Computed values

Formula, Case, Functional, Remark, Result
gas-phase reaction Cd(NEt2)2 → CdH(NEt2) + EtN=CHMe, -, ωB97M-V//PBE0-D3(BJ), not checked against measurements, "H_TS − H_reactants at 298 K, single step 172.3 kJ/mol; ΔG^‡ for one step at 298 K, 1 bar 175 kJ/mol; ΔG^‡ for one step at 500 K, 1 bar 176 kJ/mol; ΔG^‡ for one step at 700 K, 1 bar 176 kJ/mol"
"silanol-terminated SiO₂ (α-cristobalite, (101) face) with 4.9 single ≡Si–OH sites per nm²", "N atom (in a molecule with no bond to the surface; bonded to 2 C and Si) of intact adsorbed SiMe2(NMe2)2, coverage = 0.61/nm2", r²SCAN ΔSCF on r²SCAN+rVV10 geometries, not checked against measurements, "ΔE_b(N 1s) vs. N bound to 2 C and one Si in gaseous (CH3)2Si[N(CH3)2]2 0.28 eV; initial-state term of the nitrogen 1s core-level shift (CLS), taking nitrogen bonded to 2 C and Si in an isolated (CH₃)₂Si[N(CH₃)₂]₂ molecule as zero 0.88 eV; final-state screening contribution to the N 1s core-level shift vs N bound to 2 C and one Si in gaseous bis(dimethylamino)dimethylsilane -0.60 eV"
gas-phase reaction Cr(C6H6)(CO)3 → Cr(CO)3 + C6H6, -, a collision-limit estimate on ωB97M-V//PBE0-D3(BJ), "not checked against measurements; unsure, as CCSD(T) disagrees; a ground state's spin is unsure", upper-limit estimate of log10(k_∞ / s⁻¹) at T = 200 °C -7.7; upper-limit estimate of log10(k_∞ / s⁻¹) at T = 300 °C -2.6; upper-limit estimate of log10(k_∞ / s⁻¹) at T = 400 °C 0.9
"substrate-free ZrO₂ film with a thickness of 4 cation layers, cut parallel to the (001) plane of the polar Pca21 crystal", "c-axis polarization, per 27 Å² cell: 1 extra F⁻ on the positive side, 1 F in place of O on the negative side", r²SCAN+rVV10, not checked against measurements; the k-mesh can miss a band edge, ionisation potential at the positive polar surface 6.23 eV; ionisation energy I of the surface with negative bound charge 7.35 eV; E_vac − E_CBM at the positive polar face 2.70 eV; depth of the conduction band minimum below the vacuum level of the negative polar face 3.83 eV; computed bandgap energy (counting any surface states) 3.5 eV
the transition state for diffusion of Si into the Ta(110) surface, "1.6 Si atoms/nm², between its most stable site on the surface and that 2.15 to 4.3 Å deep", rev-vdW-DF2, the saddle leads to a state with a displaced host atom, Si height above the topmost atoms of the clean surface -2.54 Å; r(Si–nearest Ta) 2.28 Å; q_Bader(Si) -0.87 e
clean (2×4)-reconstructed (001) surface of InP with mixed dimers, "neutral C atom on P's site, surface cell area 2.77 nm²", rev-vdW-DF2//r²SCAN+rVV10, r2SCAN+rVV10 missed its lab check; a carrier lies partly on the slab's underside, segregation energy from the seventh atomic layer to the third atomic layer (negative if favourable) -0.01 eV; segregation energy from the seventh atomic layer to the fifth atomic layer (negative if favourable) -0.07 eV
reaction SiCl* + H* → HCl* + Si* on W(110), -, harmonic transition-state theory on optB88-vdW//rev-vdW-DF2, "the same calculation in rev-vdW-DF2 missed its lab check on barriers; only an estimate, as no saddle converged", log10 of the forward reaction rate per site in s⁻¹ at unit coverages and 200 °C -10.4; log10 of the forward reaction rate per site in s⁻¹ at unit coverages and 300 °C -6.1; log10 of the forward reaction rate per site in s⁻¹ at unit coverages and 400 °C -3.2; base-10 logarithm of the per-site reverse rate constant in s⁻¹ at 300 °C and unit coverages 7.5
aqueous speciation reaction [Ta(C₃H₂O₄)(OH)₃(H₂O)] + C₃H₄O₄ = [Ta(C₃H₂O₄)(C₃H₃O₄)(OH)₂(H₂O)] + H₂O, "ligand, in any protonation state: malonate", ωB97M-V/SMD//B3LYP-D4 with no outer waters, "not checked against measurements, and ωB97M-V/SMD's mean absolute error on binding constants is 8.1 log units", log_10 K (25 °C) -2.9; ΔG° of reaction at 25 °C 16.7 kJ/mol
α-GaN, "interstitial zinc atom, charge state +2", DFT-PBEsol, -, separation between the zinc atom and each of its 3 nearest nitrogen atoms 1.99 Å; radial force constant k_r between Zn and each of its 3 nearest N neighbours 7.0 eV/Å²; separation between the zinc atom and each of its 3 nearest gallium atoms 2.37 Å; radial force constant k_r between Zn and each of its 3 nearest Ga neighbours 7.5 eV/Å²; distance from Zn to each of its 4th through 6th closest Ga neighbors 2.51 Å; Zn–Ga stretching force constant for the 4th to 6th nearest Ga atoms 5.5 eV/Å²
amorphous InGaZnO4 of low density (5.53 g/cm³), "O atom (bonded to 2 In and 1 Zn; 3.48 Å from the defect) at interstitial H (charge -1; as a hydroxyl; nearest metals Zn at 2.4 Å, In at 2.5 Å, In at 2.5 Å, In at 2.6 Å and Ga at 2.9 Å)", LAK on r²SCAN geometries, "such values missed their lab check; a learned potential made the glass; it may ionize in a larger cell; metals trap two of the electrons, and in HSE06 such forms are almost never as stable as charge +1", ¹⁷O quadrupole coupling constant (C_Q) 4.72 MHz
"breaking of the Si-C bond in a cluster model of SiC or SiCO, Si(OH)F₂-CH₂SiH₃, by H2O in the aqueous phase", "3 additional explicit water molecules, pure water, associative mechanism", ωB97M-V/C-PCM//B3LYP-D4, this method missed its lab check; the change with temperature is unreliable, log10 of the pseudo-first-order Eyring rate constant per bond in s⁻¹ at 80 °C in pure water -13.4; log10 of the pseudo-first-order Eyring rate constant per bond in s⁻¹ at 160 °C in pure water -10.1
NH₄⁺-assisted cleavage by F⁻ of the Si–O bond in a Si(OSiH₃)₂F-OSiH₃ cluster representing SiO₂ in water, "associative mechanism, 3 additional explicit waters, preformed etchant complex at 1 mol/L", ωB97M-V/SMD//B3LYP-D4, this method missed its lab check; the change with temperature is unreliable, Gibbs energy of activation at 80 °C taken as the largest increase from the reactants or any preceding minimum 84.8 kJ/mol; log10(k_Eyring/s⁻¹) per bond at 80 °C with 1 mol/L pre-associated etchant 0.3
HCl adsorbed on 4H-SiC(0001̄) with monolayer H termination of the top C atoms, "molecular adsorption, coverage 1.02 nm⁻²", r²SCAN+rVV10, not checked against measurements, "energy of adsorption, negative when adsorption is favorable -0.17 eV"
freestanding monolayer h-BN with adsorbed W(CO)₆, "molecular adsorption, coverage 0.74 nm⁻²", rev-vdW-DF2//r²SCAN+rVV10, not checked against measurements, "energy of adsorption, negative when adsorption is favorable -0.33 eV"
amorphous Al2O3 on amorphous InGaZn4O7, "O vacancy with 2 N in place of 2 O beside it (charge +3; spin moment 1 μB; 1.3 Å into the amorphous Al2O3 from the interface; nearest its centre are Al at 1.2 Å, N at 1.6 Å and N at 1.9 Å) in a stack", PBEsol on HSE06 geometries, atoms' shifts narrowly missed their lab check; one small model of the interface; includes a wider rearrangement of the stack; atoms move off their sites, "defect-induced initial-state Al 2p CLS of a single atom at 1.2 Å from the centre of the defect 0.50 eV; defect-induced initial-state O 1s CLS of a single atom at 2.3 Å from the centre of the defect 1.21 eV; defect-induced initial-state Ga 2p CLS of a single atom at 2.6 Å from the centre of the defect -0.16 eV; initial-state contribution to the defect-induced O 1s binding-energy shift ΔE_B of an individual atom 2.7 Å from the defect center (algebraically 3rd highest of 3 distinct shifts at that distance) 0.67 eV; initial-state O 1s core-level shift (CLS) in binding energy due to the defect for a single atom at 2.7 Å from its centre (2nd highest in value of 3 inequivalent sites there) 1.37 eV; initial-state ΔBE(O 1s) due to the defect (single atom, highest ΔBE of 3 site types 2.7 Å from defect center) 2.60 eV"
isolated neutral Mn–Cd atom pair, "different orbitals for different spins, lowest state found", scalar-relativistic r²SCAN, -, mean-square total spin ⟨S²⟩ at a distance of 0.7 Å 3.75; mean-square total spin ⟨S²⟩ at a distance of 0.8 Å 3.76; mean-square total spin ⟨S²⟩ at a distance of 0.9 Å 3.76; mean-square total spin ⟨S²⟩ at a distance of 1 Å 3.76; mean-square total spin ⟨S²⟩ at a distance of 1.1 Å 3.78; mean-square total spin ⟨S²⟩ at a distance of 1.2 Å 3.76
hexagonal La₂O₃, "pair made of the oxygen vacancy and aluminum incorporated on the lanthanum sublattice, most stable geometry for each charge state", DFT-r2SCAN, not checked against measurements, "lowest principal value of the defect elastic dipole, q = +2, Fermi energy at the valence-band maximum (expansion positive) -13.0 eV; intermediate principal double-force moment of the defect (elastic dipole, positive = expansive), charge +2, Fermi level at the top of the valence band -9.7 eV; largest eigenvalue of the defect force-dipole tensor at charge +2, with the Fermi level at the valence band edge (positive when the defect expands the lattice) 5.2 eV"
Nb grown pseudomorphically on Au(110), -, r²SCAN+rVV10, -, "film strain from lattice misfit, fcc (110) at the same volume per atom as the unstrained state (positive for tension) -1.2 %"
Ru(CH3C(O)CC(CH3)O) adsorbed on Ru/Si-terminated CsCl-type RuSi(110), -, rev-vdW-DF2, this method missed its lab check, "energy of formation from Ru(s), CH₄(g), H₂O(g) and H₂(g) 5.99 eV"
dissociative attachment process e + HC₃N → N + CHCC⁻ in the gas phase, parent molecule: cyanoacetylene, PBE0-D3(BJ)//ωB97X-D3(BJ), not checked against measurements; a ground state's spin is unsure, thermodynamic threshold energy at 0 K 6.31 eV
aqueous Ge-H bond breaking on germanium (GeH(GeH₃)₂-H cluster) with H₃PO₄ as the etching species, "3 more waters included explicitly, 1 mol dm⁻³ etchant, proceeds directly with no adduct", LC-ωPBE-D3(BJ)/SMD//B3LYP-D4, this method missed its lab check; ωB97M-V's barriers for Ge and SiGe are far above those from measured etch rates, Gibbs energy of activation at 25 °C taken as the largest increase from the reactants or any preceding minimum 150.5 kJ/mol; log10 of the pseudo-first-order Eyring rate constant per bond in s⁻¹ at 25 °C and 1 mol/L etchant -13.6
amorphous gallium zinc oxide with an atomic Ga:Zn ratio of 1:1, "O atom (bonded to 1 Ga and 2 Zn; 3.43 Å from the defect) at an O vacancy (charge +2; the missing O was bonded to 2 Ga and 2 Zn; nearest metals Ga at 1.8 Å, Ga at 2.4 Å, Zn at 2.5 Å, Zn at 2.8 Å and Zn at 2.8 Å)", DFT-r2SCAN, "not checked against measurements; a learned potential made the glass; includes a lasting rearrangement of the glass; without the cell's charged background, about 0.2 eV higher per unit of positive charge; with the core hole its sign may differ", "initial-state chemical shift of the O 1s binding energy from its mean in the defect-free film -0.17 eV; ΔE_B(O 1s, initial state) with respect to the same site in the defect-free cell 0.25 eV"
C₂H₅ on Si-terminated TaSi₂(101̄2), -, RPBE//rev-vdW-DF2, the same calculation in rev-vdW-DF2 missed its lab check, energy of formation from CH₄(g) and H₂(g) 1.35 eV
aqueous-phase [MoO₂F₂(OH)]−, "distorted trigonal bipyramidal, singlet", B3LYP-D4/C-PCM with no outer waters, -, largest harmonic vibrational wave number ν̃ 3772 cm^-1